compound & case & functional & remark & result \\
\hline
SiO2(101) (α-cristobalite, 4.9 single silanols/nm²) & reaction O-Zr(NMe2)3* + N2H4 → O-Zr(NMe2)2(NHNH2)* + HNMe2 (co-reactant's ligand exchange; following O-H* + Zr(NMe2)4 → O-Zr(NMe2)3* + HNMe2; the grafted Zr is bonded to one O and one OH of the surface), 1.63 nm² supercell & HSE06-D3(BJ)//r2SCAN+rVV10 & r2SCAN+rVV10 missed its lab check on barriers; a barrierless path may exist; other bonds change too; the starting surface has a lower form & back-reaction barrier from the surface-bound products 0.85 eV \\
Si(100)-(2×1), with one H on each dimer atom & etch step (*Si)2(*SiH)Si• + Cl2(g) → (*Si)2(*SiH)SiCl + Cl(g) (the dangling bond taking Cl from Cl2), 1.18 nm² cell & HSE06-D3(BJ)//r2SCAN+rVV10 & this method missed its lab check on barriers; its electronic state is in doubt; other bonds change too; semilocal DFT tends to lower or remove radicals' barriers & energy barrier for the back reaction from the adsorbed product complex 3.47 eV \\